Simulation summary

the reaction SiHI3* → SiI3* + H* on Si-terminated CoSi2(111)
functional: harmonic transition-state theory on RPBE//rev-vdW-DF2
remark: the saddle is mainly another motion than the bond's breaking
log10 of the backward rate constant in site⁻¹ s⁻¹ at 300 °C and unit coverages: 1.0
log10 γ at 300 °C, γ = reaction probability per gas-surface collision: -11.1

amorphous InGaZnO_x (In/Ga/Zn molar ratio 2/1/1), In atom (bonded to 6 O at 2.09 to 2.27 Å), defect-free, quenched sample 7
functional: HSE06 on r²SCAN geometries
remark: such values missed their lab check, which had only other elements; a learned potential made the glass
C_Q (e²qQ/h) of ¹¹⁵In: -120 MHz

amorphous In-Zn mixed oxide with a molar In-to-Zn ratio of 1:1, In atom (with a share of the trapped electrons; neighbours O at 2.13, 2.18, 2.21, 2.22 and 2.62 Å; nearest metal In at 2.93 Å; 2.56 Å from the defect) at interstitial H (charge -1; as a hydroxyl; nearest metals Zn at 2.5 Å, In at 2.6 Å, In at 2.7 Å, Zn at 2.8 Å and In at 2.8 Å)
functional: r²SCAN ΔSCF
remark: not checked against measurements; a learned potential made the glass; it may ionize in a larger cell; metals trap two of the electrons, and in HSE06 such forms are almost never as stable as charge +1; includes a lasting rearrangement of the glass; without the cell's charged background, about 0.2 eV higher per unit of positive charge
core-electron binding energy shift ΔCEBE of In 3d from the In mean in the defect-free film: -0.31 eV

F_i defect in an MIM stack, Pt(111)/a-HfO₂/Pt(111), 1.9 Å from the electrode's outer plane at interface 1, 9.9×10¹³ per cm²
functional: DFT-HSE06
remark: one site in one model; only metastable here; run without spin
Bader electrons gained by the electrode from the defect: -0.52
Bader charge of the F atom: -0.80 e

antipolar orthorhombic (Pbca) ZrO2 with Sr on 6.25% of the cation sites and compensating vacancies on 3.12% of the O sites, with the dopants filling adjacent cation planes in turn, normal to the polar phase's b axis, stress-free, Zr30Sr2O62 cell
functional: r²SCAN+rVV10
remark: not checked against measurements
shortest cell edge in the pseudocubic setting: 5.047 Å
intermediate pseudocubic lattice constant: 5.142 Å
long-axis lattice parameter of the pseudocubic cell: 5.289 Å

an extra Na atom in silicon-rich hydrogenated amorphous silicon nitride (SiN:H) with 13% H, charge +1, Fermi level at mid-gap, mean over cells' lowest sites
functional: HSE06 on r²SCAN geometries
remark: not checked against measurements; the glass is a bond-switching model
E_sol (ref. free Na atom): -1.76 eV

α-cristobalite SiO2(101) with 4.9 single silanols per nm², reaction OH* + EtSH → SEt* + H2O (surface group's replacement), 1.63 nm² cell
functional: r²SCAN+rVV10
ΔZPE‡ (transition state minus adsorbed state): -0.06 eV
ZPE(TS) − ZPE(separated reactants): -0.01 eV
ZPE contribution to the adsorption energy of the precursor state before reaction: 0.05 eV
zero-point vibrational energy (ZPVE) correction to the reaction energy between separated reactants and separated products: 0.01 eV

vacant S site near the interface between a monolayer of MoS₂ and its h-BN overlayer, 1.5 Å into the monolayer MoS2 from interface 2, at a site bonded to 3 Mo, Fermi level at the VBM of monolayer MoS2, against orthorhombic S8
functional: HSE06+D3(BJ)
remark: one site in one model; not converged with the cell's size; not checked against measurements
E^f (q = -2): 7.21 eV

atomic chlorine adsorbed on iridium (111) with iodine preadsorbed at 5.8 atoms/nm², 1.03 nm² cell
functional: rev-vdW-DF2
minimum bond length from adsorbed-species chlorine to surface iridium: 2.36 Å

cubic WN in No. 221, hydrogen diffusing interstitially, at the highest saddle for diffusion in three dimensions, H next to 3 N and 3 W
functional: DFT-r2SCAN
shortest H-N interatomic distance: 1.74 Å
shortest H-W interatomic distance: 1.94 Å
distance from H to the nearest ideal N lattice site: 1.71 Å
jump length λ of the hydrogen atom: 3.14 Å

bixbyite In₂O₃, interstitial fluorine atom, charge -1
functional: DFT-r2SCAN
fluorine–oxygen separation for the 4th to 6th closest neighbouring oxygen atoms: 2.55 Å
k_stretch(F–O) for the 4th–6th nearest O: 3.3 eV/Å²

Rb–In pair (neutral atoms, isolated), lowest electronic state found, relative to the separate atoms
functional: scalar-relativistic CCSD(T)
remark: not checked against measurements
two-body interaction energy at 0.9 Å separation: 344.3 eV
two-body interaction energy at 1 Å separation: 218.6 eV
two-body interaction energy at 1.1 Å separation: 143.7 eV
two-body interaction energy at 1.2 Å separation: 97.27 eV
two-body interaction energy at 1.3 Å separation: 67.13 eV
two-body interaction energy at 1.4 Å separation: 46.92 eV